Computed values

Calculations on TeSe₃O₈ [No. 40] with HSE06+D3(BJ) (remark: doubtful: the cell and its end members may not have kept one structure) yield an E_mix (ref. SeO₂ and TeO₂, both P42/mbc) of 2.352 meV atom⁻¹.

With SCAN+rVV10, we obtain for Te₅Se₃O₁₆ [No. 6] (remark: doubtful: the cell and its end members may not have kept one structure) an E_mix (ref. SeO₂ and TeO₂, both P42/mbc) of -7.041 meV atom⁻¹.